DFT results

[r2SCAN+rVV10] C8H8O4F2 [P-1]: average atomic basin volume of carbon from Bader analysis = 8.1 Å^3, average atomic basin volume of hydrogen from Bader analysis = 5.5 Å^3, average atomic basin volume of oxygen from Bader analysis = 14.8 Å^3, average atomic basin volume of fluorine from Bader analysis = 13.9 Å^3
[r2SCAN] Sr2Au6Sn3 [P-62m]: average atomic basin volume of strontium from Bader analysis = 20.1 Å^3, average atomic basin volume of gold from Bader analysis = 27.3 Å^3, average atomic basin volume of tin from Bader analysis = 22.9 Å^3
[r2SCAN] MgNiIn [Pnma]: bare Drude plasma energy = 4.45 eV, lowest unscreened intraband plasma energy over electric-field directions = 3.77 eV, lowest volume plasmon energy Ep = 12.40 eV, LSPR quality factor −ε′/ε″ (λ = 633 nm) = 0.51, solar absorptance of an opaque sample = 39 %, visible light transmittance of a 10 nm film = 35 %
[r2SCAN] LaMgPdGa2 [Imm2]: CIE 1976 lightness = 79, a* coordinate in CIELAB color space = 2, CIELAB yellow-blue coordinate b* = 4, C* value in CIELAB color space = 4
[r2SCAN] Nb2RhAu [P4/mmm]: average atomic basin volume of niobium from Bader analysis = 14.1 Å^3, average atomic basin volume of rhodium from Bader analysis = 17.4 Å^3, average atomic basin volume of gold from Bader analysis = 20.2 Å^3
[r2SCAN+U+rVV10 shifted to the HSE06 gap] NaBiCoCl6 [P-31c]: refractive index at 589 nm (E ⊥ c) = 1.99, c-axis refractive index at 589 nm = 1.91
[r2SCAN] Ti2NiZn2 [P4/nmm]: incompressibility = 128 GPa
[r2SCAN] Pb2PtO4 [Pbam]: number of 2p electrons per oxygen atom in filled states = 4.9, occupied O 2p band center relative to the valence band maximum = -3.79 eV
[r2SCAN] LaScFe2Ge2C [Cm]: magnetic moment per atom = 0.00 μB per atom
[r2SCAN] Au7ZnIn2Sb2 [I4/mmm]: average atomic basin volume of gold from Bader analysis = 22.0 Å^3, average atomic basin volume of zinc from Bader analysis = 11.8 Å^3, average atomic basin volume of indium from Bader analysis = 24.7 Å^3, average atomic basin volume of antimony from Bader analysis = 25.1 Å^3
[GW (G0W0@r2SCAN)] 1T-platinum disulfide: theoretical bandgap energy = 1.18 eV [observed: band gap = 0.95 eV]
[r2SCAN] Ag2CO3 [C2/c]: average atomic basin volume of silver from Bader analysis = 18.2 Å^3, average atomic basin volume of carbon from Bader analysis = 3.0 Å^3, average atomic basin volume of oxygen from Bader analysis = 12.7 Å^3
[r2SCAN+rVV10] Cs4KBr5 [I4/mmm]: formation energy from the elements = -1.99 eV atom⁻¹
[r2SCAN+U] Na2Ni7O14 [P-1]: number of 3d electrons per nickel atom in filled states = 8.0, occupied Ni 3d band center relative to the valence band maximum = -4.22 eV, number of 2p electrons per oxygen atom in filled states = 4.9, occupied O 2p band center relative to the valence band maximum = -3.73 eV
[r2SCAN] MnFeIrGe [Pmn21]: largest magnetic moment from the spin density integrated over an atomic sphere = 3.47 Bohr magnetons, energy by which the best altermagnetic configuration is favored over the best non-altermagnetic one = -35 meV per magnetic atom
[r2SCAN] CaPd9Sn2 [P4/mmm] (remark: metallic, and in good metals electrons carry most of the heat): Pugh's ratio B/G = 3.16, speed of sound (longitudinal) = 4.38 km/s, transverse elastic wave velocity vt = 2.07 km/s, mean sound speed = 2.33 km/s, Debye temperature = 273 K, minimum lattice contribution to the thermal conductivity = 0.73 W m⁻¹ K⁻¹
[r2SCAN] Ni2RuSe4 [P-1]: 44 component of the elastic stiffness tensor in Voigt notation = 51.2 GPa, 55 component of the elastic stiffness tensor in Voigt notation = 61.5 GPa, 66 component of the elastic stiffness tensor in Voigt notation = 54.3 GPa, 14 component of the elastic stiffness tensor in Voigt notation = -5.5 GPa, 15 component of the elastic stiffness tensor in Voigt notation = -11.7 GPa, 16 component of the elastic stiffness tensor in Voigt notation = 19.4 GPa
[r2SCAN] FeCuAl2 [Fm-3m]: modulus of rigidity (G) = 83.7 GPa, Young's modulus = 209 GPa, Poisson's coefficient ν = 0.25, mass density = 5.72 g/cm³, bulk modulus = 138 GPa, A^U = 1.1
[r2SCAN] Zr3Al3N [Fd-3m]: ⟨q_Bader⟩(Zr) = 1.28 e, ⟨q_Bader⟩(Al) = -0.64 e, ⟨q_Bader⟩(N) = -1.90 e
[HSE06] SrSn3S4 [Pm]: theoretical minimum direct band gap = 1.59 eV, theoretical Eg^SOC = 1.47 eV, theoretical smallest same-k valence-to-conduction gap with SOC = 1.48 eV
[r2SCAN] Ac2ZnTiO6 [P4mm]: effective mass of electrons = 3.30 m0
[r2SCAN] LaAuZn4 [Cmcm]: resistivity–mean free path product along the worst axis = 19.1 ×10⁻¹⁶ Ω m²
[r2SCAN+rVV10] Ge2SiS4 [P21/c]: Pugh's ratio B/G = 1.57, speed of sound (longitudinal) = 3.25 km/s, transverse elastic wave velocity vt = 1.91 km/s, mean sound speed = 2.12 km/s, Debye temperature = 221 K, minimum lattice contribution to the thermal conductivity = 0.48 W m⁻¹ K⁻¹
[r2SCAN+rVV10 shifted to the HSE06 gap] Cs4As2S5 [Cm]: optical absorption edge at 1 μm⁻¹ (direct transitions only) = 3.13 eV, theoretical E_onset − Eg = 0.12 eV, optical absorption edge at 10 μm⁻¹ (direct transitions only) = 3.36 eV, direct absorption coefficient at 589 nm = 0.00 per μm, ideal solar conversion efficiency of a 0.5 micron thick PV cell without phonon-assisted absorption = 3.1 %
[r2SCAN+rVV10] Sr2In3Bi3 [Pmmm]: bare Drude plasma energy = 5.24 eV, lowest unscreened intraband plasma energy over electric-field directions = 3.89 eV, lowest volume plasmon energy Ep = 11.03 eV, LSPR quality factor −ε′/ε″ (λ = 633 nm) = 0.84, solar absorptance of an opaque sample = 25 %, visible light transmittance of a 10 nm film = 22 %
[r2SCAN] SrNi2Rh3 [P6/mmm]: ħω_p = 4.56 eV, Fermi-surface rms average of vF = 3.56 ×10⁵ m/s, λ × ρ0 = 9.23 ×10⁻¹⁶ Ω m², smallest intraband plasma frequency = 3.94 eV, largest principal plasma frequency = 4.84 eV, best-axis ρλ = 8.88 ×10⁻¹⁶ Ω m²
[r2SCAN] KSmP2S6 [P21]: effective mass of electrons = 2.30 m0
[r2SCAN+rVV10] CsVSe2S [P-1]: electron effective mass mn* (density of states) = 7.4 m0, conduction band effective density of states Nc at room temperature = 5e+20 cm⁻³, splitting between the lowest CB and the next like-spin CB = 0.06 eV, effective mass of holes = 2.0 m0, density of states effective mass of holes = 4.9 m0, effective density of states in the valence band at room temperature = 2.7e+20 cm⁻³
[r2SCAN] AgCrPuO6 [P-31c]: formation energy from the elements = -1.86 eV atom⁻¹
[r2SCAN+U+rVV10] BaAgCu2Cl6 [P-1]: number of 3p electrons per chlorine atom in filled states = 5.6, occupied Cl 3p band center relative to the Fermi level = -2.91 eV
[r2SCAN] LiNiZnGa [F-43m]: interband imaginary permittivity ε″ at 3 eV = 16, interband imaginary permittivity ε″ at 5 eV = 6.7
[r2SCAN] CaZn2P2 [P-3m1]: dE_g/dP = -13.7 meV/GPa, theoretical band gap volume deformation potential = 1.01 eV, theoretical hydrostatic deformation potential of the lowest direct gap (dE/d ln V) = -2.32 eV, bulk modulus = 74.1 GPa